Crystal & Case & Functional & Remark & Result \\
\hline
(101) surface of α-cristobalite SiO₂ with a single-silanol density of 4.9 nm⁻² & etch step (*O)2ZrF2 + HF(g) + H2O(g) → (*O)ZrF3···*OH + H2O(g) (HF adding across the Zr-O back bond, with H2O as the proton's relay; once the site has reacted with 1 HF; Zr in place of the reacting Si atom; the site also has a dative bond to *OH), supercell cross-section 1.63 nm² & HSE06-D3(BJ)//r²SCAN+rVV10 & not checked against measurements; a lower adsorbed state, with the proton already passed, may exist & total adsorption energy of the two co-adsorbed reactants (negative for exothermic adsorption) -1.61 eV \\
H/Si(100)-(2×1) with H-Si-Si-H dimers & etch step (*Si)2(*SiH)SiF + HF(g) + H2O(g) → (*Si)2SiF2 + *SiH2 + H2O(g) (HF breaking the Si-Si dimer bond, with H2O as the proton's relay; biaxially strained by -2%), supercell cross-section 1.14 nm² & r²SCAN+rVV10 & not checked against measurements & total adsorption energy of the two co-adsorbed reactants (negative for exothermic adsorption) -0.84 eV; E(separated products) − E(separated reactants) -1.51 eV; relative energy of the adsorbed product state (separated reactants = 0) -1.74 eV; energy required to desorb the volatile reaction product 0.23 eV \\
amorphous Si3N4 with 4.3 NH2 and 4.3 NH per nm² & etch step (*N)2SiF2 + HF(g) + NH3(g) → (*N)SiF3 + *NH + NH3(g) (HF breaking the Si-N back bond, with NH3 as the proton's relay; once the site has reacted with 1 HF), at the Si that starts bonded to F at 1.59, F at 1.61, N at 1.73 and N at 1.75 Å, whose 1.75 Å bond breaks, 1.16 nm² cell & RPBE//r²SCAN+rVV10 & not checked against measurements; one patch of a glass that a learned potential made; one site of one small amorphous model; the surface is metastable, as it has a lower form & total adsorption energy of the two co-adsorbed reactants (negative for exothermic adsorption) -0.63 eV \\
Ge(100)-(2×1), with one H on each dimer atom & etch step (*Ge)2(*GeH)GeH + H2O(g) + NH3(g) → (*Ge)2(*GeH)Ge(OH) + H2(g) + NH3(g) (H2O replacing H, with NH3 as the proton's relay), 1.28 nm² cell & HSE06-D3(BJ)//r²SCAN+rVV10 & not checked against measurements & total adsorption energy of the two co-adsorbed reactants (negative for exothermic adsorption) -0.68 eV; E(separated products) − E(separated reactants) 0.12 eV; relative energy of the adsorbed product state (separated reactants = 0) -0.35 eV; energy cost of releasing both volatile products from the surface into the gas phase 0.48 eV \\
Si₀.₅Ge₀.₅(100) with Si–OH and Ge–H on every dimer, alternating between the two sides of the row & etch step (*Ge)(*GeH)(*Si)Si(OH) + HF(g) + H2O(g) → (*GeH)(*Si)SiF(OH) + *GeH + H2O(g) (HF breaking the Si-Ge back bond, with H2O as the proton's relay), target Si bound before the step to O at 1.66 Å, another Si at 2.36 Å and two Ge neighbours at 2.39 and 2.47 Å, 2.39 Å bond severed, in-plane cell area 1.22 nm² & HSE06-D3(BJ)//r²SCAN+rVV10 with a ωB97M-V cluster correction & not checked against measurements; one random arrangement of the alloy & total adsorption energy of the two co-adsorbed reactants (negative for exothermic adsorption) -1.12 eV; E(separated products) − E(separated reactants) -0.75 eV; relative energy of the adsorbed product state (separated reactants = 0) -1.18 eV; energy required to desorb the volatile reaction product 0.43 eV \\